tungsten diarsenide [C2/m], neutral W-on-As antisite defect (8-fold site), 36-atom simulation cell | r2SCAN | mean outward relaxation of the nearest neighbours around the defect: -0.030 Å | maximum displacement of a host atom from its unrelaxed position: 0.118 Å
In$_3$AlAs$_2$Sb$_2$ [Amm2], neutral Sb-on-Al antisite defect, 32-atom simulation cell | r2SCAN | mean outward relaxation of the nearest neighbours around the defect: 0.229 Å | maximum displacement of a host atom from its unrelaxed position: 0.400 Å
α-PbO2-type manganese difluoride, neutral F-site vacancy, 24-atom simulation cell | HSE06 | mean outward relaxation of the nearest neighbours around the defect: -0.084 Å | maximum displacement of a host atom from its unrelaxed position: 0.158 Å
Rb$_4$AuBr$_3$ (rubidium gold bromide) [Cmmm], neutral Br-site vacancy (site 2 of 2), 32-atom simulation cell | r2SCAN | mean outward relaxation of the nearest neighbours around the defect: 0.038 Å | maximum displacement of a host atom from its unrelaxed position: 0.041 Å